Computed values

r2SCAN+rVV10 run on Ag2Rh4Ir6Sb8Te7Se9 (P3) finished: magnetization M = 0.00 μB/atom
r2SCAN run on SnNb6Se8 (P-3) finished: magnetization M = 0.00 μB/atom
r2SCAN+rVV10 run on orthorhombic GaInLiAsTe2 (Imm2) finished: theoretical density = 5.02 g/cm^3, E_compound − E_competing phases = 53 meV atom⁻¹, crystal binding energy relative to isolated atoms = 3.15 eV/atom
r2SCAN run on orthorhombic CoVGe (Pnma) finished: shear modulus = 97 GPa, Young modulus = 244 GPa